We ran HSE on TaMo₈ in I4/mmm, tetragonal and found that its N(E) within ~0.4 eV of E_F is 0.431 states/eV per atom.

We ran optPBE-vdW on Cu substituting for Zn in Ca3Ni2Zn2Sb4 in P-3m1 (1 in 6) and found that its N(E) within ~0.4 eV of E_F is 0.566 states/eV per atom.

We ran MS1 on a neutral Si-on-Cu antisite in Ba3Cu2Si4 in C2/m (27-atom cell) and found that its N(E) within ~0.4 eV of E_F is 0.432 states/eV per atom.

We ran HSE on Ag₆InGa₈ in R3̄, rhombohedral (remark: doubtful) and found that its N(E) within ~0.4 eV of E_F is 0.236 states/eV per atom.